Ga dangling bond (back-bonds to two As and one O) near Al2O3 on In0.5Ga0.5As(001) with a cation-terminated surface, 0.5 Å into the In0.5Ga0.5As from interface 2, the lower cation-terminated (001) face of In0.5Ga0.5As against Al2O3, total charge 0, reaction: Ga• + HCl → Ga-Cl + H; HSE06 hybrid DFT (remark: one path at one site in one model; the dangling bond's spin starts on another atom; the released atom ends up bonded, not free; not checked against measurements); energy of the initial state relative to the neutral dangling bond alone and HCl in the gas: 0.29 eV; energy of the transition state relative to the neutral dangling bond alone and HCl in the gas: 0.42 eV; reaction energy from separated reactants to separated products: 0.70 eV
threefold-coordinated Ge atom with one dangling bond and three O neighbours, near the interface between GeO2 and Ge(001), 3.7 Å into the amorphous GeO2 from interface 2, total charge 0, reaction: Ge• + HCl → Ge-Cl + H; RPBE (remark: one path at one site in one model; the released atom ends up bonded, not free; an end point may not be fully relaxed; the path dips below its start; not checked against measurements); energy of the initial state relative to the neutral dangling bond alone and HCl in the gas: 0.39 eV
a Si dangling bond (backed by two O and one Si) near the interface of SiO2 on Si(110), 1.4 Å into the amorphous SiO2 from interface 1, total charge 0, reaction: Si• + HCl → Si-Cl + H; LC-ωPBE (remark: one path at one site in one model; not checked against measurements); energy of the initial state relative to the neutral dangling bond alone and HCl in the gas: 0.65 eV; energy of the transition state relative to the neutral dangling bond alone and HCl in the gas: 1.53 eV; energy of the final state relative to the neutral dangling bond alone and HCl in the gas: 0.46 eV; reaction energy from separated reactants to separated products: 0.35 eV
Si dangling bond with three C back bonds near the interface of SiO2 on 4H-SiC{0001} polar faces, 0.8 Å into the 4H-SiC from interface 1, the Si face, (0001), of 4H-SiC against SiO2, total charge 0, reaction: Si• + HCl → Si-Cl + H; RPBE (remark: one path at one site in one model; the released atom ends up bonded, not free; the reactants have a lower arrangement; not checked against measurements); energy of the initial state relative to the neutral dangling bond alone and HCl in the gas: 1.44 eV
Si DB backed by three N atoms near the interface of Si3N4 with the polar faces of Al0.25Ga0.75N, 1.0 Å into the amorphous Si3N4 from interface 2, the N face, (000-1), of Al0.25Ga0.75N against Si3N4, total charge 0, reaction: among the atoms of Si• + HCl, a step that breaks N-Si and Si-H and forms N-H and Si-Cl; HSE06 hybrid DFT (remark: one path at one site in one model; the dangling bond's spin starts on another atom; not checked against measurements); energy of the initial state relative to the neutral dangling bond alone and HCl in the gas: 0.27 eV; reaction energy from separated reactants to separated products: 0.82 eV